Computed values

[PBEsol] FeCo2Ni [P4mm]: D(E) averaged from about 0.2 eV below to about 0.2 eV above EF = 0.859 states/eV per atom, mean Fermi velocity ⟨vF⟩ = 3.286 10⁵ m/s, spin polarisation in the vicinity of the Fermi level = -58.83 %, largest local magnetic moment (spin contribution) = 2.641 μB
[AM05] CrSi [F-43m]: E_f = 1.20 eV per atom [observed: CrSi (P213): formation enthalpy = -15 kcal/mol, or -0.325 eV/atom (298 K)]
[rigid-ion Morse (force field)] ZrGe3O8 [P-4m2]: V/N = 11.3 Å³ per atom
[PBEsol] NbSiC2 [P3m1], +2% biaxial strain in the (0001) plane (remark: doubtful: the average over energy may be far from the value at the Fermi level itself, and can even change the other way): D(E) averaged from about 0.4 eV below to about 0.4 eV above EF = 0.314 states/eV per atom
[LDA] MnNbSe4 [P-6m2] (remark: doubtful: it includes the strain energy of another functional's geometry): E_f = -0.57 eV per atom
[PBEsol] Ti3Si5C8 [P-4] (remark: doubtful: it includes the strain energy of another functional's geometry): E_f = -0.07 eV per atom
[PET-MAD-S 1.6 (machine-learned potential)] Zn3CdTe4 [P-43m]: bulk modulus = 44 GPa
[PBEsol] CuSbTe2O8 [Pm]: V/N = 16.2 Å³ per atom
[PBEsol+D3(BJ)] In2GaAs3 [P63mc], -1% (0001) biaxial strain: energy relative to the unstrained structure = 2.410 meV atom⁻¹, average in-plane normal stress (+ tensile, − compressive) = -1.381 GPa
[PBE] TiWO5 [I4mm], under 5 GPa pressure: cell parameter a = 5.150 Å, unit-cell parameter c = 9.030 Å, mass per unit volume = 4.323 g/cc, mean NN distance = 1.843 Å, shortest bond length from O to its first coordination sphere = 1.802 Å, maximum first-shell O–neighbour separation r_max = 1.881 Å
[PBE0] wurtzite InN: calculated lowest direct band-gap energy E_dir = 1.121 eV [observed: band gap = 0.7 eV (300 K, direct)]
[PET-OMAD-S (machine-learned potential)] CdZnSe2 [P-4m2]: V/N = 25.1 Å³ per atom